Simulation summary

Q: What does r2SCAN+rVV10 give for CH4 adsorbed on amorphous Ta2O5 with 4.7 OH per nm² (coverage 0.79 per nm², intact) (remark: one small patch, and a learned potential made the glass; the surface is metastable, as it has a lower form)?
A: The deformation energy of the surface is 0.00 eV, the adsorbate strain energy (distortion/interaction analysis) is 0.00 eV, the ΔE_int of the deformed adsorbate and slab is -0.26 eV, the nonlocal dispersion contribution to the adsorption energy is -0.14 eV, the change in zero-point energy upon adsorption is 0.04 eV and the highest harmonic ν̃ of the adsorbate is 3136 cm-1.

Q: What does r2SCAN+rVV10 give for CF4 on an isolated monolayer of WS2 (coverage 0.72 × 10¹⁴ cm⁻², molecular state)?
A: The deformation energy of the surface is 0.00 eV, the adsorbate strain energy (distortion/interaction analysis) is 0.00 eV, the ΔE_int of the deformed adsorbate and slab is -0.19 eV, the nonlocal dispersion contribution to the adsorption energy is -0.15 eV, the change in zero-point energy upon adsorption is 0.01 eV and the highest harmonic ν̃ of the adsorbate is 1239 cm-1.

Q: What does r2SCAN+rVV10 give for WCl5 adsorption on OH- and H-covered Ge(100)-2×1, one OH and one H per dimer, all OH on the same side of the row (coverage 0.78 × 10¹⁴ cm⁻², molecular state) (remark: a bond of the surface opens)?
A: The deformation energy of the surface is 2.69 eV, the adsorbate strain energy (distortion/interaction analysis) is 1.59 eV, the ΔE_int of the deformed adsorbate and slab is -6.51 eV, the nonlocal dispersion contribution to the adsorption energy is -0.56 eV, the change in zero-point energy upon adsorption is 0.02 eV and the highest harmonic ν̃ of the adsorbate is 386 cm-1.

Task: estimate the r2SCAN+rVV10 result for RuO4 on the OH/H-terminated Si0.5Ge0.5(100) surface (OH on each dimer's Si, H on its Ge, on alternate sides of the row) (coverage 0.82 × 10¹⁴ cm⁻², molecular state) (remark: one random arrangement of the alloy; at best metastable, as a reacted form is lower in r2SCAN+rVV10; a bond of the surface opens).
Answer: deformation energy of the surface 2.39 eV, adsorbate strain energy (distortion/interaction analysis) 3.39 eV, ΔE_int of the deformed adsorbate and slab -8.25 eV, nonlocal dispersion contribution to the adsorption energy -0.25 eV, change in zero-point energy upon adsorption 0.02 eV and highest harmonic ν̃ of the adsorbate 977 cm-1

Task: estimate the r2SCAN+rVV10 result for Pt(MeCp)Me3 adsorbed on hydroxylated monoclinic HfO2(001), with 7.6 bridging OH per nm² (coverage 0.95 × 10¹⁴ cm⁻², molecular state).
Answer: deformation energy of the surface 0.08 eV, adsorbate strain energy (distortion/interaction analysis) 0.04 eV, ΔE_int of the deformed adsorbate and slab -0.97 eV and nonlocal dispersion contribution to the adsorption energy -0.58 eV

Task: estimate the r2SCAN+rVV10 result for acetic acid adsorbed on AlN(0001), with OH on three in four of the top Al atoms and H2O on the rest (coverage 1.00 per nm², intact) (remark: the slab has an unscreened polarization field; the surface is metastable, as it has a lower form; at best metastable, as a reacted form is lower in r2SCAN+rVV10).
Answer: deformation energy of the surface 0.57 eV, adsorbate strain energy (distortion/interaction analysis) 0.29 eV, ΔE_int of the deformed adsorbate and slab -1.79 eV and nonlocal dispersion contribution to the adsorption energy -0.18 eV

Q: What does r2SCAN+rVV10 give for RuCp2 adsorbed on fluorinated monoclinic ZrO2(001), with 7.5 bridging F per nm² (coverage 0.93 × 10¹⁴ cm⁻², molecular state)?
A: The deformation energy of the surface is 0.14 eV, the adsorbate strain energy (distortion/interaction analysis) is 0.04 eV, the ΔE_int of the deformed adsorbate and slab is -0.93 eV and the nonlocal dispersion contribution to the adsorption energy is -0.45 eV.

Task: estimate the r2SCAN+rVV10 result for Ti(OiPr)4 adsorbed on bare GaAs(110) (coverage 0.55 × 10¹⁴ cm⁻², molecular state).
Answer: deformation energy of the surface 0.53 eV, adsorbate strain energy (distortion/interaction analysis) 0.81 eV, ΔE_int of the deformed adsorbate and slab -3.25 eV and nonlocal dispersion contribution to the adsorption energy -0.87 eV

Q: What does r2SCAN+rVV10 give for HNMe2 adsorbed on α-cristobalite SiO2(101) with 4.9 OCH3 per nm² (coverage 0.61 per nm², intact) (remark: distant slab atoms move, so it may depend on the cell's size)?
A: The deformation energy of the surface is 0.07 eV, the adsorbate strain energy (distortion/interaction analysis) is 0.00 eV, the ΔE_int of the deformed adsorbate and slab is -0.48 eV and the nonlocal dispersion contribution to the adsorption energy is -0.24 eV.

Task: estimate the r2SCAN+rVV10 result for NH2/Au(111), clean surface (coverage 0.86 × 10¹⁴ cm⁻², molecular state) (remark: the real surface's reconstruction is left out).
Answer: deformation energy of the surface 0.30 eV, adsorbate strain energy (distortion/interaction analysis) 0.03 eV, ΔE_int of the deformed adsorbate and slab -2.08 eV, nonlocal dispersion contribution to the adsorption energy -0.18 eV, change in zero-point energy upon adsorption 0.19 eV and highest harmonic ν̃ of the adsorbate 3563 cm-1

Task: estimate the r2SCAN+rVV10 result for O2 on H-terminated GaN(0001) with 0.75 ML H relative to the top-layer Ga atoms (coverage 0.95 × 10¹⁴ cm⁻², molecular state) (remark: the slab has an unscreened polarization field; at best metastable, as a reacted form is lower in r2SCAN+rVV10).
Answer: deformation energy of the surface 0.02 eV, adsorbate strain energy (distortion/interaction analysis) 0.00 eV, ΔE_int of the deformed adsorbate and slab -0.39 eV, nonlocal dispersion contribution to the adsorption energy -0.14 eV, change in zero-point energy upon adsorption 0.03 eV and highest harmonic ν̃ of the adsorbate 1545 cm-1

Q: What does r2SCAN+rVV10 give for trimethylchlorosilane (TMCS) adsorbed on clean Cu(110) (coverage 0.93 × 10¹⁴ cm⁻², molecular state)?
A: The deformation energy of the surface is 0.02 eV, the adsorbate strain energy (distortion/interaction analysis) is 0.03 eV, the ΔE_int of the deformed adsorbate and slab is -0.79 eV and the nonlocal dispersion contribution to the adsorption energy is -0.39 eV.